compound	functional	remark	electronic reaction energy [eV]	reaction free energy with each gas at 1 bar (200 °C) [eV]	reaction free energy with each gas at 1 bar (300 °C) [eV]	reaction free energy with each gas at 1 bar (400 °C) [eV]
reaction MoO2Cl2(g) + 2 NH3(g) → Mo(s) + N2(g) + 2 HCl(g) + 2 H2O(g)	rev-vdW-DF2	this method missed its lab check, putting depositions too far uphill	2.19	0.71	0.45	0.19
reaction RuCp2(g) + 6 O3(g) → Ru(s) + 8 CO2(g) + 2 CO(g) + 5 H2(g)	RPBE//rev-vdW-DF2	this method missed its lab check, putting depositions too far uphill	-42.78	-48.55	-49.62	-50.68